{"formula": "silicon (Si)", "case": "Pt_Si-Zn_Si", "xc": "HSE06 hybrid DFT", "remark": "shallow levels aren't counted", "highest thermodynamically stable charge state [e]": 0, "minimum stable charge [e]": -1}
{"formula": "gallium(III) nitride (GaN)", "case": "Cd_Ga-Ga_i", "xc": "HSE06 hybrid DFT", "remark": "shallow levels aren't counted", "highest thermodynamically stable charge state [e]": 2, "minimum stable charge [e]": 0}
{"formula": "monoclinic zirconium dioxide", "sg": "No. 14", "case": "Hf_Zr-Y_Zr", "xc": "HSE06 hybrid DFT", "remark": "shallow levels aren't counted", "highest thermodynamically stable charge state [e]": 1, "minimum stable charge [e]": -1}
{"formula": "zincblende SiGe", "case": "C_Si-H_i, an ordered alloy", "xc": "HSE06 hybrid DFT", "remark": "C_Si–H_i(+1) can rearrange into a lower defect; C_Si–H_i can rearrange into a lower defect; shallow levels aren't counted", "highest thermodynamically stable charge state [e]": 1}
{"formula": "3C-silicon carbide", "sg": "No. 216", "case": "Al_Si-V_C", "xc": "HSE06 hybrid DFT", "remark": "shallow levels aren't counted", "highest thermodynamically stable charge state [e]": 1, "minimum stable charge [e]": 0}
{"formula": "monoclinic hafnia", "sg": "No. 14", "case": "Si_Hf-Li_i", "xc": "HSE06 hybrid DFT", "remark": "shallow levels aren't counted", "highest thermodynamically stable charge state [e]": 1, "minimum stable charge [e]": -1}
{"formula": "α-quartz silicon dioxide", "case": "C_O-Ga_Si", "xc": "HSE06 hybrid DFT", "remark": "C_O–Ga_Si(+3) can rearrange into a lower defect; C_O–Ga_Si(+3) may not be converged; C_O–Ga_Si can rearrange into a lower defect; the host may rearrange around C_O–Ga_Si(+3); shallow levels aren't counted", "highest thermodynamically stable charge state [e]": 3}
{"formula": "α-aluminum oxide", "sg": "No. 167", "case": "H_i-H_i", "xc": "HSE06 hybrid DFT", "remark": "a lower state of H_i–H_i(+3) may be missing; shallow levels aren't counted", "highest thermodynamically stable charge state [e]": 3}
{"formula": "bixbyite yttria", "case": "F_O-Ge_Y", "xc": "HSE06 hybrid DFT", "remark": "shallow levels aren't counted", "highest thermodynamically stable charge state [e]": 2}
{"formula": "aluminum nitride (AlN)", "case": "Ge_Al-Mg_Al", "xc": "HSE06 hybrid DFT", "remark": "shallow levels aren't counted", "highest thermodynamically stable charge state [e]": 1, "minimum stable charge [e]": -2}
{"formula": "magnesia (MgO)", "case": "Na_Mg-Na_Mg", "xc": "HSE06 hybrid DFT", "remark": "shallow levels aren't counted", "highest thermodynamically stable charge state [e]": 0, "minimum stable charge [e]": -2}
{"formula": "HZO (HfZrO4)", "sg": "No. 7", "case": "Ga_Hf-Si_Hf, an ordered alloy", "xc": "HSE06 hybrid DFT", "remark": "the host may rearrange around Ga_Hf–Si_Hf(+2); shallow levels aren't counted", "highest thermodynamically stable charge state [e]": 2}
{"formula": "monoclinic gallium(III) oxide", "case": "Fe_Ga-Zr_Ga", "xc": "HSE06 hybrid DFT", "remark": "shallow levels aren't counted", "highest thermodynamically stable charge state [e]": 1, "minimum stable charge [e]": 0}
{"formula": "wurtzite ZnO", "sg": "P63mc", "case": "Mg on Zn's site next to Sn on Zn's site", "xc": "HSE06 hybrid DFT", "remark": "shallow levels aren't counted", "highest thermodynamically stable charge state [e]": 2, "minimum stable charge [e]": 1}